Computed values

## Pt3Ti5 (#65)
vdW-DF3-opt2 results
DOS within ~0.4 eV of EF: 1.309 states/eV per atom

## Cu3MgSr2As4 (#115), point defect P_{As} (site 2 of 3), 1 out of 16
vdW-DF-cx results
DOS within ~0.4 eV of EF: 0.178 states/eV per atom